* orthorhombic WPd4Au (110) (space group Pmmm, orthorhombic), thickness t = 4.5 Å: EAM (force field) surface energy 1.5 J/m²
* tetragonal Ir8Pt (100) (space group I4/mmm, tetragonal), thickness t = 12.2 Å: PBEsol surface energy 3.4 J/m²
* monoclinic MgHgS2 (010) (space group Cm, monoclinic), thickness t = 8.2 Å: HSE06 surface energy 0.4 J/m²
* rhombohedral Hf5N4 (10-11) (space group R-3m, rhombohedral), thickness t = 5.5 Å: TM (remark: doubtful: it includes the strain energy of another functional's geometry) surface energy 2.6 J/m²